First-principles data

Formula  Space group  Case  Theory  Energy of formation [eV/atom]
MnFeO$_{4}$  Cmmm, #65  -  r2SCAN  -1.69
SrRh$_{2}$B$_{2}$  Fddd, #70  -  r2SCAN  -0.65
Na$_{4}$Ti$_{3}$OsO$_{12}$  Pc, #7  NM calculation  r2SCAN  -2.35
CuTi4N3  P63/mmc  -  r2SCAN  -1.47
Ca2PbN  Cmcm  -  r2SCAN  -0.86
ThBi$_{2}$  P4/nmm, #129  -  r2SCAN+rVV10  -0.69
CuInSnTe$_{4}$  I$\bar{4}$, #82  -  r2SCAN+rVV10  -0.26
Sc$_{3}$IrC$_{4}$  Immm, #71  -  r2SCAN  -0.62
Na6Li2Hg  P4mm  -  r2SCAN  -0.08
TlC$_{4}$N$_{3}$  R$\bar{3}$c, #167  -  r2SCAN  0.38
Zr$_{2}$SeS$_{2}$  C2/m, #12  -  r2SCAN  -1.77
PrPdBi  F-43m  -  r2SCAN+rVV10  -1.05
Ac$_{2}$GeI$_{2}$  R$\bar{3}$m, #166  -  r2SCAN+rVV10  -1.46
InSb2Te  R-3m  -  PBE  0.05
AuTl2As  Cmcm  -  r2SCAN  -0.06
AcGaF$_{6}$  R$\bar{3}$m, #166  -  r2SCAN+rVV10  -3.79